DFT results

Q: What does hybrid DFT (HSE06) give for W on Hf's site next to Y on Hf's site in monoclinic HfO2 [P21/c] (charge -1, spin 1, about C1 symmetry, nucleus: O with 1 W at 1.99 Å, 1 Hf at 2.03 Å and 1 Y at 2.29 Å, 1.99 Å from the atom with the most spin)?
A: The isotropic hyperfine parameter a for ¹⁷O is 0.14 MHz, the electron–nuclear dipolar coupling constant T for ¹⁷O (A∥ = A_iso + 2T) is -2.65 MHz, the eQV_zz/h at the ¹⁷O nucleus is -2.84 MHz, the asymmetry parameter η is 0.48, the integrated spin magnetization in the atom's Voronoi volume is 0.064 electrons and the l = 1 component of the spin population in the atom's PAW sphere is 0.017 electrons.

Task: estimate the ωB97M-V/SMD//B3LYP-D4 result for the aqueous oxidation of the In-P bond of In(OH)2(H2O)-PH2 (a cluster model of InP) by Br2 (3 further explicit waters, etchant at 1 mol/L, multistep oxidation) (remark: this method missed its lab check; no saddle was found, so a constrained structure stands in for it; includes the metal's uptake of water; the metal may hold too few waters).
Answer: G(TS1) − G(separated reactants) for P–Br formation and Br–Br scission at 25 °C 10.2 kJ mol⁻¹

Q: What does r²SCAN+rVV10 give for Hf(NEtMe)4 adsorbed on bare wurtzite ZnO(10-10) (associative (non-dissociative) adsorption at 0.54 nm⁻²)?
A: The shortest Hf(adsorbate)-O(surface) bond length is 2.07 Å, the shortest N(adsorbate)-Zn(surface) bond length is 1.98 Å, the largest Δd(Hf-N) on adsorption is 0.319 Å and the largest Δd(C-N) on adsorption is 0.033 Å.

Task: estimate the r²SCAN molecular dynamics result for the recoil ejection of O from the surface of copper (111) (clean starting surface, added oxygen coverage 1.5 nm⁻²) (outermost O atom with 3 O-Cu bonds to the surface, 5.02 eV recoil along the outward surface normal, 0.66 nm² cell, 0 K, single trajectory) (remark: may be off, as the trajectory didn't conserve energy well).
Answer: instantaneous restoring force experienced by O at time 7.23 fs 3.85 eV/Å, instantaneous restoring force experienced by O at time 16.52 fs 2.77 eV/Å, instantaneous restoring force experienced by O at time 30.03 fs 1.22 eV/Å, instantaneous restoring force experienced by O at time 47.73 fs 0.71 eV/Å and instantaneous restoring force experienced by O at time 71.73 fs 0.22 eV/Å

Task: estimate the DFT (r2SCAN) result for a Sb substitutional on Zn in cubic ZnTe (zinc telluride) [F4̄3m] (spin state with total moment 1 μB for defect charge 0 and 0 μB for defect charge -1) (remark: this method missed its lab check).
Answer: ε(0/1-) − Ev 1.36 eV and Ec − ε(0/1-) 0.44 eV

Task: estimate the hybrid DFT (HSE06) result for N on Si's site near the interface of nitrided SiO2 on Si(001) (distance from interface 1 into the Si: 7.6 Å) (remark: one site in one model; this method missed its lab check).
Answer: trap energy ET − EV for the +1/0 transition, referenced to the Si valence band 0.38 eV and trap energy ET − EV for the 0/-1 transition, referenced to the Si valence band 0.90 eV

Q: What does RPBE//rev-vdW-DF2 give for H transfer to the surface (SiH₃CH₃* → SiH₂CH₃* + H*) on the Si-terminated (112) slab of tetragonal MoSi₂ with a preadsorbed Cl layer of 8.1 atoms nm⁻² (surface cell area 1.24 nm²) (remark: the layer has a lower arrangement that the search missed; the surface itself rearranges; the layer rearranges into a higher form than its reference, and a lower one may exist; may include a further rebuilding of the surface)?
A: The energy of the activated complex relative to the reactant in the gas phase is 2.69 eV.

Task: estimate the HISS + transition-state theory with a kT/h prefactor result for a near-interface O vacancy in a-Al₂O₃/β-Ga₂O₃(2̄01) (1.0 Å into the amorphous Al2O3 from interface 2, total charge 0, reaction: the O vacancy + H2 → 2 H on its cations) (remark: one path at one site in one model; not checked against measurements).
Answer: log₁₀ of the forward reaction rate (s⁻¹) including zero-point energy at 125 °C -1.1, log₁₀ of the forward reaction rate (s⁻¹) including zero-point energy at 400 °C 4.9, log10 of the reverse-reaction rate per second with zero-point vibrational energy correction, 125 °C -26.8 and log10 of the reverse-reaction rate per second with zero-point vibrational energy correction, 400 °C -10.4